Computed values

Compound & Space group & System & measured & Method & Remark & Result \\
\hline
Se & No. 152 & - & shear modulus = 6.46 GPa (gray), Young's modulus = 23.4 GPa (hexagonal, isotropic average from single-crystal elastic constants, ultrasonics), Poisson's ratio = 0.27 (trigonal, isotropic value calculated from elastic data) & PBE+D3(BJ) & - & G$_{VRH}$ 18.95 GPa; VRH-averaged elastic modulus E 46.25 GPa; relative total energy (P3221 phase taken as zero) 0.00 meV/atom; VRH Poisson's ratio 0.220 \\
BAl$_{2}$AsSb$_{2}$ & No. 156 & - & - & PET-OMAD-S (machine-learned potential) & - & G$_{VRH}$ 34.47 GPa; VRH-averaged elastic modulus E 88.02 GPa; c$_{11}$ 109.5 GPa; c$_{12}$ 40.06 GPa; c$_{13}$ 36.77 GPa; c$_{33}$ 150.2 GPa \\
ordered In$_{0.5}$Ga$_{0.25}$Al$_{0.25}$As & No. 115 & - & - & PET-OMat-S+D3(BJ) (machine-learned potential) & - & G$_{VRH}$ 29.79 GPa; VRH-averaged elastic modulus E 76.95 GPa; c$_{11}$ 109.3 GPa; c$_{12}$ 27.28 GPa; c$_{13}$ 48.24 GPa; c$_{33}$ 87.41 GPa \\
Ga$_{3}$PAsSb & No. 156 & using the In$_{3}$PAsSb cell parameters & - & DFT-LDA & doubtful & G$_{VRH}$ 24.98 GPa; VRH-averaged elastic modulus E 53.32 GPa; c$_{11}$ 53.12 GPa; c$_{12}$ 10.23 GPa; c$_{13}$ -1.46 GPa; c$_{33}$ 64.04 GPa \\